Calculated properties

## WMo3S4Se4 [Pm], -1% biaxial strain in the (001) plane
PBE+D3(BJ) results
hole mass (harmonic mean over directions): 0.915 m_e
energy relative to the unstrained cell: 3.148 meV/atom
mean in-plane stress, positive in tension: -2.601 GPa

## Pb2F3Cl [R3m]
PBE results
volume: 21.8 Å³ per atom

## BaGaGeH [P3m1]
r2SCAN results
computed smallest direct gap: 0.510 eV

## InBAsP [Pmn21], -0.8% biaxial strain in the (001) plane
PBEsol results
lattice constant a: 3.661 Å
lattice constant b: 7.537 Å
lattice constant c: 5.360 Å
density: 5.198 g/cm³
mean distance to the nearest neighbour: 2.121 Å
shortest distance from In to its first shell of neighbours: 2.483 Å

## 2H-carborundum
GFN1-xTB (tight binding) results
shear modulus (Hill average): 132.9 GPa
Young's modulus (Hill average): 327.2 GPa
energy relative to the R-3m structure: -157.2 meV/atom
Poisson's ratio (Hill average): 0.231
Vickers hardness (empirical estimate): 20.07 GPa
expt.: SiC (phase not stated): Young's modulus = 410 GPa (ceramic, 293 K), Poisson's ratio = 0.17 (single crystal); SiC (α, P63mc): shear modulus = 197 GPa, Vickers hardness = 24 GPa (298 K, approximate value, micro Vickers indentation)

## BeLu2P2S [P-6m2]
PBE results
computed smallest direct gap: 1.418 eV

## Sc2InN3 [P-3m1], +2% biaxial strain in the (10-10) plane, other dimensions held
PBEsol results
remark: doubtful
mean electron effective mass: 0.51 electron masses

## Ga3As2Bi [I-4m2]
r2SCAN results
elastic constant C44: 43.91 GPa
Poisson's ratio (Hill average): 0.246
longitudinal speed of sound in a polycrystal: 4.188 km/s
transverse speed of sound in a polycrystal: 2.429 km/s
elastic Debye temperature: 272.3 K

## Zn2GeTe3 [P3m1]
rev-vdW-DF2 results
lattice constant a: 4.328 Å
lattice constant c: 11.72 Å
density: 5.120 g/cm³
mean distance to the nearest neighbour: 2.691 Å

## GaAl3O6 [R3], -2.4% biaxial strain in the (0001) plane
r2SCAN results
mean electron effective mass: 0.41 electron masses

## VNb3P4 [Pmm2]
PET-OMat-S (machine-learned potential) results
formation energy: -0.91 eV per atom

## α-cristobalite silicon(IV) oxide [P41212], -1% uniaxial strain along [001]
PBE results
static dielectric constant: 4.0
expt.: unstrained SiO2 (cristobalite, P41212): static permittivity = 3.81 (ceramic, microwave frequency)